DFT results

We ran DFT-r2SCAN on Ta2O3Cl4 (#62) and found that its density is 4.28 g/cm³, its energy above competing phases is 4 meV/atom and its cohesive energy is 5.60 eV/atom. We ran DFT-r2SCAN on stannite Cu2ZnSiTe4 (#121) and found that its volume is 26.6 Å³ per atom.